Formula & Symmetry & System & Functional & Remark & Result \\
\hline
Hf5TiCN5 & Pm & neutral N vacancy (site 3 of 5), 24-atom cell, from the pure elements & DFT-HSE06 & doubtful: it includes the strain energy of another functional's geometry & formation energy E$_{f}$ 3.0 eV \\
TiAl7 & P2/m & Ta substituting for Ti, 1 in 4 & r²SCAN+SOC & - & electronic density of states near the Fermi level (within about 0.4 eV) 0.437 states/eV per atom \\